Calculated properties

* perovskite SrTiO3 with 4 La for Sr and 4 Ga for Ti in 8 formula units, one quasi-random cell, stress-free, space group P1: r2SCAN+rVV10 (remark: not checked against measurements) average distance from Sr to its bonded neighbors 2.712 Å, smallest nearest-neighbor distance around Sr 2.518 Å, ECoN(Sr) 10.4, maximum Sr displacement from the ideal position 0.10 Å, average distance from La to its bonded neighbors 2.643 Å, smallest nearest-neighbor distance around La 2.423 Å
* 8-formula-unit perovskite SrTiO₃ cell containing 2 Ga in place of Ti and 1 vacant O site, Pmm2 symmetry, lowest in energy of the configurations tested, relaxed at zero stress: r2SCAN+rVV10 (remark: not checked against measurements; its symmetry isn't settled) average distance from Sr to its bonded neighbors 2.740 Å, smallest nearest-neighbor distance around Sr 2.648 Å, ECoN(Sr) 11.3, maximum Sr displacement from the ideal position 0.06 Å, average distance from Ti to its bonded neighbors 1.950 Å, smallest nearest-neighbor distance around Ti 1.919 Å
* perovskite SrTiO3 with 1 Sc for Ti and 1 Nb for Ti in 8 formula units, lowest arrangement found, stress-free, space group P1: r2SCAN+rVV10 (remark: not checked against measurements; functionals give different space groups) average distance from Sr to its bonded neighbors 2.729 Å, smallest nearest-neighbor distance around Sr 2.511 Å, ECoN(Sr) 10.8, maximum Sr displacement from the ideal position 0.14 Å, average distance from Ti to its bonded neighbors 1.951 Å, smallest nearest-neighbor distance around Ti 1.856 Å
* perovskite (SrTiO₃)_8 containing 1 substitutional Sn at Ti positions, stress-free, space group R3: r2SCAN+rVV10 (remark: not checked against measurements) average distance from Sr to its bonded neighbors 2.733 Å, smallest nearest-neighbor distance around Sr 2.564 Å, ECoN(Sr) 11.1, maximum Sr displacement from the ideal position 0.08 Å, average distance from Ti to its bonded neighbors 1.950 Å, smallest nearest-neighbor distance around Ti 1.897 Å
* perovskite-structured SrTiO₃ with 1 vacancy on the Sr sublattice and 1 on the O sublattice per 4 f.u., most stable arrangement identified, P1 cell fully relaxed at 0 GPa: r2SCAN+rVV10 (remark: not checked against measurements) average distance from Sr to its bonded neighbors 2.623 Å, smallest nearest-neighbor distance around Sr 2.489 Å, ECoN(Sr) 9.1, maximum Sr displacement from the ideal position 0.41 Å, average distance from Ti to its bonded neighbors 1.892 Å, smallest nearest-neighbor distance around Ti 1.812 Å
* perovskite SrTiO3 with 1 C for Ti in 4 formula units, stress-free, space group P1: r2SCAN+rVV10 (remark: not checked against measurements) average distance from Sr to its bonded neighbors 2.697 Å, smallest nearest-neighbor distance around Sr 2.447 Å, ECoN(Sr) 10.0, maximum Sr displacement from the ideal position 0.46 Å, average distance from C to its bonded neighbors 1.289 Å, smallest nearest-neighbor distance around C 1.285 Å
* perovskite SrHfO3 with 4 Ca for Sr in 8 formula units, one quasi-random cell, stress-free, space group Pm: r2SCAN+rVV10 (remark: not checked against measurements) average distance from Sr to its bonded neighbors 2.608 Å, smallest nearest-neighbor distance around Sr 2.453 Å, ECoN(Sr) 7.5, maximum Sr displacement from the ideal position 0.23 Å, average distance from Ca to its bonded neighbors 2.498 Å, smallest nearest-neighbor distance around Ca 2.341 Å
* Ruddlesden-Popper phase Sr₂ZrO₄, (001) epitaxial film at a biaxial misfit strain of 0%, P42/ncm phase: r2SCAN+rVV10 (remark: not checked against measurements) average distance from Sr to its bonded neighbors 2.614 Å, smallest nearest-neighbor distance around Sr 2.400 Å, ECoN(Sr) 6.3, maximum Sr displacement from the ideal position 0.14 Å, average distance from Zr to its bonded neighbors 2.090 Å, smallest nearest-neighbor distance around Zr 2.070 Å
* perovskite SrTiO3 with 5 Sn for Ti in 8 formula units, one quasi-random cell, stress-free, space group P1: r2SCAN+rVV10 (remark: not checked against measurements; its symmetry isn't settled) average distance from Sr to its bonded neighbors 2.717 Å, smallest nearest-neighbor distance around Sr 2.485 Å, ECoN(Sr) 9.8, maximum Sr displacement from the ideal position 0.14 Å, average distance from Ti to its bonded neighbors 1.955 Å, smallest nearest-neighbor distance around Ti 1.884 Å
* Ga-doped SrTiO₃ perovskite with 1 Ga on Ti sites and 1 interstitial hydrogen per 8 f.u., min-energy config. found, stress = 0, SG Pm: r2SCAN+rVV10 (remark: not checked against measurements; its symmetry isn't settled) average distance from Sr to its bonded neighbors 2.730 Å, smallest nearest-neighbor distance around Sr 2.573 Å, ECoN(Sr) 11.2, maximum Sr displacement from the ideal position 0.13 Å, average distance from Ti to its bonded neighbors 1.948 Å, smallest nearest-neighbor distance around Ti 1.808 Å
* Y-doped SrHfO₃ perovskite with 1 Y on Hf sites and 1 interstitial hydrogen per 8 f.u., most stable arrangement identified, P1 cell fully relaxed at 0 GPa: r2SCAN+rVV10 (remark: not checked against measurements) average distance from Sr to its bonded neighbors 2.668 Å, smallest nearest-neighbor distance around Sr 2.416 Å, ECoN(Sr) 7.8, maximum Sr displacement from the ideal position 0.41 Å, average distance from Hf to its bonded neighbors 2.083 Å, smallest nearest-neighbor distance around Hf 1.973 Å
* perovskite (SrTiO₃)_8 containing 1 Ti-site Ta and 1 O-site N, most stable arrangement identified, P1 cell fully relaxed at 0 GPa: r2SCAN+rVV10 (remark: not checked against measurements) average distance from Sr to its bonded neighbors 2.739 Å, smallest nearest-neighbor distance around Sr 2.570 Å, ECoN(Sr) 11.3, maximum Sr displacement from the ideal position 0.10 Å, average distance from Ti to its bonded neighbors 1.953 Å, smallest nearest-neighbor distance around Ti 1.888 Å
* perovskite SrTiO3 with 1 Zr for Ti in 4 formula units, (001) film at +1% biaxial strain, space group P1: r2SCAN+rVV10 (remark: not checked against measurements; for one orientation of the dopants) average distance from Sr to its bonded neighbors 2.744 Å, smallest nearest-neighbor distance around Sr 2.570 Å, ECoN(Sr) 10.4, maximum Sr displacement from the ideal position 0.14 Å, average distance from Zr to its bonded neighbors 2.074 Å, smallest nearest-neighbor distance around Zr 2.051 Å
* coherent, periodic (110) multilayer of perovskite-phase SrTiO₃ and SrHfO₃, alternating 1 and 1 cation planes, zero stress, space group P21: r2SCAN+rVV10 (remark: not checked against measurements) average distance from Sr to its bonded neighbors 2.726 Å, smallest nearest-neighbor distance around Sr 2.517 Å, ECoN(Sr) 9.7, maximum Sr displacement from the ideal position 0.11 Å, average distance from Hf to its bonded neighbors 2.061 Å, smallest nearest-neighbor distance around Hf 2.039 Å
* SrSnO₃ with the defect pyrochlore structure, stress-free, space group Fd-3m: r2SCAN+rVV10 (remark: not checked against measurements; the defect-pyrochlore cell's phonons weren't tested) average distance from Sr to its bonded neighbors 2.567 Å, ECoN(Sr) 6, average distance from Sn to its bonded neighbors 2.072 Å, ECoN(Sn) 6
* perovskite-type SrTiO₃, (111) thin film commensurately strained to CaRuO₃, film space group P1̄: r2SCAN+rVV10 (remark: not checked against measurements) average distance from Sr to its bonded neighbors 2.704 Å, smallest nearest-neighbor distance around Sr 2.579 Å, ECoN(Sr) 11.4, maximum Sr displacement from the ideal position 0.01 Å, average distance from Ti to its bonded neighbors 1.936 Å, smallest nearest-neighbor distance around Ti 1.932 Å
* a (111) superlattice of perovskite SrTiO3 and SrZrO3, 3 and 1 cation planes in turn, stress-free, space group P-1: r2SCAN+rVV10 (remark: not checked against measurements) average distance from Sr to its bonded neighbors 2.738 Å, smallest nearest-neighbor distance around Sr 2.545 Å, ECoN(Sr) 10.7, maximum Sr displacement from the ideal position 0.09 Å, average distance from Ti to its bonded neighbors 1.960 Å, smallest nearest-neighbor distance around Ti 1.933 Å
* perovskite (SrHfO₃)_8 cell with N occupying 2 of the O positions and 1 more left vacant, most stable arrangement identified, P1 cell fully relaxed at 0 GPa: r2SCAN+rVV10 (remark: not checked against measurements) average distance from Sr to its bonded neighbors 2.711 Å, smallest nearest-neighbor distance around Sr 2.498 Å, ECoN(Sr) 8.1, maximum Sr displacement from the ideal position 0.18 Å, average distance from Hf to its bonded neighbors 2.071 Å, smallest nearest-neighbor distance around Hf 1.924 Å
* perovskite (SrTiO₃)_8 containing 5 substitutional Hf at Ti positions, P1, one SQS, σ_ij = 0: r2SCAN+rVV10 (remark: not checked against measurements) average distance from Sr to its bonded neighbors 2.720 Å, smallest nearest-neighbor distance around Sr 2.482 Å, ECoN(Sr) 9.5, maximum Sr displacement from the ideal position 0.16 Å, average distance from Ti to its bonded neighbors 1.954 Å, smallest nearest-neighbor distance around Ti 1.865 Å
* 4-formula-unit perovskite SrTiO₃ cell containing 2 Ta in place of Ti and 1 vacant Sr site, most stable arrangement identified, C2 cell fully relaxed at 0 GPa: r2SCAN+rVV10 (remark: not checked against measurements; its symmetry isn't settled) average distance from Sr to its bonded neighbors 2.741 Å, smallest nearest-neighbor distance around Sr 2.646 Å, ECoN(Sr) 11.6, maximum Sr displacement from the ideal position 0.03 Å, average distance from Ti to its bonded neighbors 1.952 Å, smallest nearest-neighbor distance around Ti 1.929 Å
* perovskite (SrTiO₃)_8 containing 7 substitutional Zr at Ti positions, stress-free P1̄ structure, one SQS configuration: r2SCAN+rVV10 (remark: not checked against measurements) average distance from Sr to its bonded neighbors 2.685 Å, smallest nearest-neighbor distance around Sr 2.492 Å, ECoN(Sr) 8.2, maximum Sr displacement from the ideal position 0.20 Å, average distance from Zr to its bonded neighbors 2.091 Å, smallest nearest-neighbor distance around Zr 2.073 Å
* coherent, periodic (111) multilayer of perovskite-phase SrTiO₃ and LaScO₃, period of 1 + 1 cation planes, relaxed to zero stress, Pc symmetry: r2SCAN+rVV10 (remark: not checked against measurements) average distance from Sr to its bonded neighbors 2.674 Å, smallest nearest-neighbor distance around Sr 2.495 Å, ECoN(Sr) 9, maximum Sr displacement from the ideal position 0.13 Å, average distance from La to its bonded neighbors 2.567 Å, smallest nearest-neighbor distance around La 2.411 Å
* perovskite SrHfO3, (110) film at 0% biaxial strain, space group P-1: r2SCAN+rVV10 (remark: not checked against measurements) average distance from Sr to its bonded neighbors 2.688 Å, smallest nearest-neighbor distance around Sr 2.519 Å, ECoN(Sr) 8.2, maximum Sr displacement from the ideal position 0.15 Å, average distance from Hf to its bonded neighbors 2.077 Å, smallest nearest-neighbor distance around Hf 2.076 Å
* perovskite (SrTiO₃)_4 containing 1 Sr-site La and 1 Ti-site Al, most stable configuration found, (110)-oriented film, 0% in-plane biaxial strain, P1 symmetry: r2SCAN+rVV10 (remark: not checked against measurements; for one orientation of the dopants; its symmetry isn't settled) average distance from Sr to its bonded neighbors 2.712 Å, smallest nearest-neighbor distance around Sr 2.588 Å, ECoN(Sr) 11.3, maximum Sr displacement from the ideal position 0.08 Å, average distance from La to its bonded neighbors 2.667 Å, smallest nearest-neighbor distance around La 2.544 Å
* 8-formula-unit perovskite SrTiO₃ cell containing 2 Nb in place of Ti and 1 vacant Sr site, most stable arrangement identified, P2 cell fully relaxed at 0 GPa: r2SCAN+rVV10 (remark: not checked against measurements) average distance from Sr to its bonded neighbors 2.720 Å, smallest nearest-neighbor distance around Sr 2.594 Å, ECoN(Sr) 11.1, maximum Sr displacement from the ideal position 0.20 Å, average distance from Nb to its bonded neighbors 1.972 Å, smallest nearest-neighbor distance around Nb 1.899 Å
* perovskite SrTiO3 with 2 Er for Ti and 1 O vacancy in 4 formula units, lowest arrangement found, stress-free, space group Pm: r2SCAN+rVV10 (remark: not checked against measurements) average distance from Sr to its bonded neighbors 2.616 Å, smallest nearest-neighbor distance around Sr 2.417 Å, ECoN(Sr) 6.5, maximum Sr displacement from the ideal position 0.24 Å, average distance from Ti to its bonded neighbors 1.904 Å, smallest nearest-neighbor distance around Ti 1.882 Å
* Ruddlesden-Popper phase Sr₂TiO₄ with 2 Hf substituted for Ti in a cell of 4 formula units, lowest-energy configuration in the search, zero-stress geometry, symmetry P21/c: r2SCAN+rVV10 (remark: not checked against measurements) average distance from Sr to its bonded neighbors 2.681 Å, smallest nearest-neighbor distance around Sr 2.405 Å, ECoN(Sr) 8.1, maximum Sr displacement from the ideal position 0.08 Å, average distance from Hf to its bonded neighbors 2.056 Å, smallest nearest-neighbor distance around Hf 2.042 Å
* defect-pyrochlore SrGeO3, stress-free, space group Fd-3m: r2SCAN+rVV10 (remark: not checked against measurements; the defect-pyrochlore cell's phonons weren't tested) average distance from Sr to its bonded neighbors 2.495 Å, ECoN(Sr) 6, average distance from Ge to its bonded neighbors 1.918 Å, ECoN(Ge) 6
* perovskite SrTiO₃ supercell of 8 formula units with 1 Ti replaced by Zn and another 2 by Ta, most stable arrangement identified, P1 cell fully relaxed at 0 GPa: r2SCAN+rVV10 (remark: not checked against measurements; its symmetry isn't settled) average distance from Sr to its bonded neighbors 2.735 Å, smallest nearest-neighbor distance around Sr 2.569 Å, ECoN(Sr) 10.9, maximum Sr displacement from the ideal position 0.18 Å, average distance from Ti to its bonded neighbors 1.947 Å, smallest nearest-neighbor distance around Ti 1.849 Å
* perovskite SrTiO₃ supercell of 4 formula units with 1 Sr replaced by La and another 1 by Na, most stable arrangement identified, P1 cell fully relaxed at 0 GPa: r2SCAN+rVV10 (remark: not checked against measurements; its symmetry isn't settled) average distance from Sr to its bonded neighbors 2.707 Å, smallest nearest-neighbor distance around Sr 2.551 Å, ECoN(Sr) 11.1, maximum Sr displacement from the ideal position 0.04 Å, average distance from Na to its bonded neighbors 2.705 Å, smallest nearest-neighbor distance around Na 2.494 Å
* perovskite (SrTiO₃)_8 containing 4 substitutional Ba at Sr positions, one quasi-random cell, (001) film clamped to the lattice of SrVO3, space group P42mc: r2SCAN+rVV10 (remark: not checked against measurements; for one orientation of the dopants) average distance from Sr to its bonded neighbors 2.691 Å, smallest nearest-neighbor distance around Sr 2.580 Å, ECoN(Sr) 10.2, maximum Sr displacement from the ideal position 0.30 Å, average distance from Ba to its bonded neighbors 2.802 Å, smallest nearest-neighbor distance around Ba 2.719 Å
* coherent, periodic (001) multilayer of perovskite-phase SrTiO₃ and BaZrO₃, period of 2 + 2 cation planes, relaxed to zero stress, Pc symmetry: r2SCAN+rVV10 (remark: not checked against measurements) average distance from Sr to its bonded neighbors 2.760 Å, smallest nearest-neighbor distance around Sr 2.607 Å, ECoN(Sr) 10.3, maximum Sr displacement from the ideal position 0.28 Å, average distance from Ba to its bonded neighbors 2.874 Å, smallest nearest-neighbor distance around Ba 2.678 Å